First-principles data

In₅As₂Sb₃ [Imm2, #44]; r2SCAN meta-GGA; theoretical density: 5.581 g/cc; mean nearest-neighbour distance: 2.719 Å; a: 4.514 Å; lattice parameter b: 22.59 Å; unit cell dimension c: 6.357 Å; mean In-site bond distance (CN = 4): 2.764 Å
Sr₂Br₃Cl [P-4m2, #115]; r2SCAN meta-GGA; theoretical density: 3.829 g/cc; mean nearest-neighbour distance: 3.157 Å; a: 5.169 Å; unit cell dimension c: 7.311 Å; average bond length from Cl to its 4 closest atoms: 3.139 Å; average bond length from Br to its 4 closest atoms: 3.174 Å
Al₄Ag [I4/mmm, #139]; EAM (force field); lowest ω_opt(Γ) (< 0 if imaginary): 79.03 cm⁻¹
Ca₂PSb₂ [Immm, #71]; DFT (PBEsol); mean density of states in a window of roughly ±0.2 eV centred on E_F: 0.269 states/eV per atom
NbTiSr₂O₆ [I4/m, #87], uniaxially strained by +1% along [110]; MACE-MPA-0 (machine-learned potential); strain-induced change in total energy: 0.942 meV/atom; uniaxial stress σ (positive in tension): 2.312 GPa
Ga₂AlZn₃Y₃La₃ [Imm2, #44]; DFT (PBEsol); mean atomic volume: 24 Å³ per atom
Nb₂Ti₂SeS [Imma, #74], +2.25% shear deformation between [010] and [001]; r²SCAN+D3(BJ); mean nearest-neighbour distance: 2.562 Å; minimum distance from Nb to its nearest neighbors: 2.578 Å; maximum first-shell Nb–neighbour separation r_max: 3.325 Å
Sn₂Ag [Fm-3m, #225], biaxial ε_∥ = +0.8%, (111) plane; r²SCAN+SOC (remark: doubtful); mean density of states in a window of roughly ±0.2 eV centred on E_F: 0.478 states/eV per atom; mean magnitude of the group velocity on the Fermi surface: 10.53 10⁵ m/s
VCu₂AgSe₄ [P-42m, #111]; PET-OMAD-S (machine-learned potential); Hill shear modulus: 16.17 GPa; Young's modulus (Voigt–Reuss–Hill average): 41.60 GPa; elastic stiffness c11: 66.21 GPa; elastic stiffness c12: 17.23 GPa; elastic stiffness c13: 16.86 GPa; elastic stiffness c33: 58.02 GPa
ZrAuGa2 [P4/mmm], at 1.5 GPa; DFT (PBEsol); mean density of states in a window of roughly ±0.2 eV centred on E_F: 0.359 states/eV per atom; mean magnitude of the group velocity on the Fermi surface: 6.452 10⁵ m/s
Ga₄NP₂As [I-42m, #121], +5.4% shear deformation between [110] and [001]; vdW-DF-cx; strain-induced change in total energy: 12.34 meV/atom; tangential stress: 4.025 GPa
EuOH [R-3m]; PBEsol+SOC; maximum local spin moment: 6.027 μB; largest absolute orbital contribution to an atom's magnetic moment: 0.869 μB
Sn₂Mg₂Se₃Te [Cm, #8], -3% biaxial strain parallel to (100), zero out-of-plane strain; CAM-B3LYP; theoretical band gap: 2.5 eV
IBr [Cmcm, #63], lattice parameters set to ICl values; PET-OMat-S+D3(BJ) (machine-learned potential) (remark: doubtful: it relaxed to a cell whose proportions differ from the given one's by over 8%; without LO-TO splitting); highest optical phonon frequency at Γ: 192 cm⁻¹
ZrY₂N₃ [I4/mmm, #139]; r2SCAN meta-GGA; mean atomic volume: 14 Å³ per atom
BiAu₄Ca₄Sb₃ [P-43m, #215]; DFT (PBEsol); theoretical band gap: 0.0 eV
Al₃GaP₃Sb [Cm, #8], uniaxially strained by -1% along [010]; DFT (PBEsol); strain-induced change in total energy: 0.785 meV/atom; uniaxial stress σ (positive in tension): -1.132 GPa
ZnMg₃O₄ [Pmmm, #47], biaxial ε_∥ = +1.2%, (001) plane; r2SCAN meta-GGA; a: 3.021 Å; lattice parameter b: 4.264 Å; unit cell dimension c: 5.927 Å; theoretical density: 4.400 g/cc; mean nearest-neighbour distance: 2.109 Å; minimum distance from Mg to its nearest neighbors: 2.092 Å
Zn₅Ni₄Cu [P4/mmm, #123]; DFT (PBEsol); mean atomic volume: 12 Å³ per atom
Mo₂Ti [Cmcm, #63]; DFT (PBEsol) (remark: without LO-TO splitting); highest optical phonon frequency at Γ: 289 cm⁻¹
SiGeS2 [Cm]; DFT-LDA; mean atomic volume: 22 Å³ per atom
AlNiMoW [F-43m, #216]; BEEF-vdW; lowest ω_opt(Γ) (< 0 if imaginary): 158.1 cm⁻¹
AlHf₄AsN₂ [P-6m2, #187]; PET-MAD-S 1.6 (machine-learned potential); elastic stiffness c44: 145.3 GPa; ν_VRH: 0.203; longitudinal wave velocity of the polycrystalline aggregate: 5.221 km s⁻¹; S-wave velocity of the polycrystalline material: 3.186 km s⁻¹; Debye temperature from elastic wave velocities: 420.2 K
Cd₃ZnSSe₂Te [Cm, #8], uniaxially strained by +3% along [010]; HSE06 hybrid DFT; theoretical band gap: 1.5 eV
Ba2PdAuP2 [P-6m2]; HSE06 hybrid DFT; Hill shear modulus: 32.20 GPa; Young's modulus (Voigt–Reuss–Hill average): 83.32 GPa; elastic stiffness c11: 125.0 GPa; elastic stiffness c12: 66.68 GPa; elastic stiffness c13: 32.77 GPa; elastic stiffness c33: 103.0 GPa
IrIn6 [P4/mmm]; HSE06 hybrid DFT; mean atomic volume: 24 Å³ per atom
Zn₂CdSeS₂ [Cc, #9]; SCAN; theoretical band gap: 1.8 eV
Nb₂CrCN₂ [Immm, #71]; HSE06 hybrid DFT; total magnetic moment per atom: 0.0 μB/atom
PtRh₂Hf [P4/mmm, #123], lattice parameters set to HfRh₂Ni values; HSE06 hybrid DFT; lowest ω_opt(Γ) (< 0 if imaginary): 148.0 cm⁻¹
CaSc2ZrO6 [R3], +3.6% shear strain between [11-20] and [0001]; r2SCAN meta-GGA; theoretical band gap: 4.8 eV
Li4RaSb2 [R-3m]; PET-MAD-S 1.6 (machine-learned potential) (remark: without LO-TO splitting); highest optical phonon frequency at Γ: 359 cm⁻¹
La2MnSn [R3m]; DFT (PBEsol) (remark: not the ground state); mean atomic volume: 26 Å³ per atom